{"compound": "SrHg3Ge", "space_group": "I4mm, No. 107", "method": "r2SCAN", "mass density [g/cm^3]": 9.90, "crystal binding energy relative to isolated atoms [eV atom⁻¹]": 1.73, "density of states at the Fermi level [per eV per atom]": 0.313}
{"compound": "AsPSe3", "space_group": "R3m, No. 160", "method": "r2SCAN+rVV10 with independent particles and HSE06's gap, where absorption reaches 1 per μm", "remark": "by direct transitions alone, 0.14 eV above the indirect gap", "photon energy at which the absorption coefficient reaches 1 μm⁻¹ [eV]": 0.84}
{"compound": "BiO(IO3)", "space_group": "Pca21", "method": "r2SCAN, of the electrons alone, at long wavelengths", "n": 2.279, "optical birefringence": 0.115}
{"compound": "LuBi2S4Cl", "space_group": "C2/m, No. 12", "method": "r2SCAN", "formation energy [eV atom⁻¹]": -1.15}